First-principles data

- Ti₂PdCu₂Zn₂ (10-11) surface (R-3m, rhombohedral), slab thickness = 3.6 Å: DFT-PBEsol magnetization M 0.19 Bohr magnetons per atom
- Cu₂CoGeO₅ (C2/m, monoclinic): DFT-r2SCAN (remark: doubtful) magnetization M 0.56 Bohr magnetons per atom
- CoPt₄, (10-11)-oriented film, ~7 Å thick ({733} of the parent cubic lattice): DFT-r2SCAN magnetization M 0.64 Bohr magnetons per atom
- TiMnSe₄ (C2/m, monoclinic): r2SCAN+rVV10 magnetization M 0.51 Bohr magnetons per atom
- CaMnF₆ (010) surface (C2/m, monoclinic), slab thickness = 11.4 Å: DFT-HSE06 magnetization M 0.38 Bohr magnetons per atom
- CoPd₂Ni (11-20) surface (R3m, rhombohedral), slab thickness = 5.3 Å: DFT-PBEsol magnetization M 0.85 Bohr magnetons per atom
- LaFeF₆ (001) surface (Fm-3m, cubic), slab thickness = 12.8 Å: DFT-r2SCAN magnetization M 0.62 Bohr magnetons per atom
- Co₄NiCu (11-20) surface (P3m1, trigonal), slab thickness = 3.7 Å: SOGGA magnetization M 1.35 Bohr magnetons per atom
- VSnS4 (C2/m): HSE06+D3(BJ) magnetization M 0.17 Bohr magnetons per atom
- Hf₂VS₄Se₂ (C2/m, monoclinic), isolated sheet, 1L: DFT (LDA) magnetization M 0.12 Bohr magnetons per atom
- V₂SnO₆ (Cm, monoclinic): DFT-HSE06 magnetization M 0.22 Bohr magnetons per atom
- PdNi₅ (P-3m1, trigonal): DFT (LDA) magnetization M 0.57 Bohr magnetons per atom
- MgVO₃ (010) surface (Cmcm, orthorhombic), slab thickness = 5.1 Å: DFT-PBEsol magnetization M 0.20 Bohr magnetons per atom
- Pt₂PdNi₃ (11-20) surface (P3m1, trigonal), slab thickness = 6.7 Å: WC magnetization M 0.55 Bohr magnetons per atom
- MnCuGa (11-20) surface (P-6m2, hexagonal), slab thickness = 4.1 Å: AM05 magnetization M 1.12 Bohr magnetons per atom
- Ti₂Au₃ (100) surface (P4/nmm, tetragonal), slab thickness = 8.4 Å: DFT-r2SCAN magnetization M 0.25 Bohr magnetons per atom
- V2AlFe5 (C222): DFT-PBEsol (remark: doubtful) magnetization M 0.85 Bohr magnetons per atom
- Ni4Zn, (110) film, about 12 Å thick ({210} on the underlying cubic axes), with Co for the outermost Ni: HISS magnetization M 0.86 Bohr magnetons per atom
- LiCrSe2 (R-3m), (11-20) surface, 14.6 Å film: DFT-r2SCAN magnetization M 0.75 Bohr magnetons per atom
- CaIrFeGe₂ (100) surface (I-4m2, tetragonal), slab thickness = 8.1 Å: DFT-r2SCAN magnetization M 0.50 Bohr magnetons per atom
- Fe₂Co₂Ni (110) surface (I4mm, tetragonal), slab thickness = 3.5 Å: DFT-PBEsol magnetization M 2.03 Bohr magnetons per atom
- Ba₃ScTi₂O₉ (P-3m1, trigonal): DFT-HSE06 (remark: doubtful: the cell isn't fully relaxed) magnetization M 0.07 Bohr magnetons per atom
- V3W6Cr2, (110) film, about 8 Å thick (on the ordered crystal's own axes), with Fe for the outermost Cr: DFT-r2SCAN magnetization M 0.24 Bohr magnetons per atom
- zircon-type thulium vanadate: HISS magnetization M 0.33 Bohr magnetons per atom